Computed values

When Nb3Fe8Al intermetallic (space group P3m1) is calculated with r2SCAN meta-GGA, the bulk modulus B0 is 162 GPa.
We ran r2SCAN meta-GGA on Sc3NbPd12 intermetallic (space group Im-3m) and found that its bulk modulus B0 is 174 GPa.
We ran r2SCAN meta-GGA on MnFeGa (space group P4/nmm) and found that its bulk modulus B0 is 121 GPa.
When perovskite CaNbO3 is calculated with DFT (PBEsol), the bulk modulus B0 is 176 GPa.
We ran r²SCAN+rVV10 on the lanthanum scandium selenide La3ScSe6 (space group R-3) and found that its bulk modulus B0 is 54 GPa.
We ran r2SCAN meta-GGA on Zr3RhO (space group Cmcm) and found that its bulk modulus B0 is 167 GPa.
We ran r²SCAN+U on the sodium magnesium vanadium oxide NaMgVO4 (space group Pnma) and found that its bulk modulus B0 is 90 GPa.
When the magnesium vanadium oxide Mg6VO8 (space group Fm-3m) is calculated with r²SCAN+U, the bulk modulus B0 is 150 GPa.